Formula; Case; Functional; ⁶⁷Zn electric quadrupole coupling e²qQ/h [MHz]; η_EFG; Voronoi spin population of the atom [electrons]; N_p↑ − N_p↓ in the atom's PAW sphere [electrons]; d contribution to the site's PAW-sphere spin magnetisation [electrons]
zincite (zinc monoxide); complex formed by a Cu dopant on a Zn site and an O vacancy, charge +2, spin 1/2, about Cs symmetry, nucleus: Zn with 4 O at 1.95 to 2.01 Å, 3.15 Å from the atom with the most spin, mean of 2 alike; HSE; 8.46; 0.74; 0.004; 0.001; 0.003